DFT results

## intermetallic TiMo3Ru4 [P-6m2]
HSE results
density of states within about 0.2 eV of the Fermi level: 0.753 states/eV per atom